{"compound": "ZrTiVTe6", "space_group": "Cm", "method": "HSE06+D3(BJ)", "remark": "not the ground state", "formation enthalpy [eV/atom]": -0.77}
{"compound": "MgSc2Fe", "space_group": "P4/mmm", "system": "-1% biaxial strain in the (001) plane", "method": "HSE12", "wavenumber of the lowest-lying optical phonon at the Brillouin zone centre (negative if imaginary) [cm⁻¹]": 173.6}
{"compound": "Pb4SnS2Se3", "space_group": "R3m", "method": "r²SCAN", "average volume per atom [Å^3/atom]": 27.9}
{"compound": "BaAl2ZrO6", "space_group": "R32", "method": "r2SCAN+rVV10", "computed lowest direct bandgap [eV]": 3.527}
{"compound": "W3ReS8", "space_group": "P-6m2", "method": "GFN1-xTB (tight binding)", "remark": "doubtful: it relaxed to a cell whose proportions differ from the given one's by over 8%", "average volume per atom [Å^3/atom]": 17.2}
{"compound": "Mg3Hg2SeTe4", "space_group": "R3m", "system": "-2% biaxial strain in the (0001) plane", "method": "r²SCAN", "CBM effective mass [m_e]": 0.10}
{"compound": "FePt2Ni", "space_group": "P4/mmm", "system": "+2.25% shear strain between [110] and [001]", "method": "EAM (force field)", "strain energy per atom [meV/atom]": 1.753, "shear stress τ [GPa]": 1.963}
{"compound": "PbS2", "space_group": "I4/mcm", "method": "SCAN+rVV10", "average volume per atom [Å^3/atom]": 23.4}
{"compound": "Ag2NiPbO4", "space_group": "P2/m", "method": "CHGNet 0.3.0 (machine-learned potential)", "remark": "not the ground state", "average volume per atom [Å^3/atom]": 14.7}
{"compound": "Sn3Ti2Se7Te3", "space_group": "P3m1", "method": "r2SCAN+rVV10", "computed bandgap [eV]": 0.00}
{"compound": "InSe", "space_group": "C2/m", "method": "r2SCAN+D3(BJ)", "remark": "doubtful: it relaxed to a cell whose proportions differ from the given one's by over 8%", "average volume per atom [Å^3/atom]": 26.8}
{"compound": "Cs2NiTeO6", "space_group": "P-3m1", "system": "at 12 GPa", "method": "PET-MAD-S 1.6 (machine-learned potential)", "average volume per atom [Å^3/atom]": 14.8}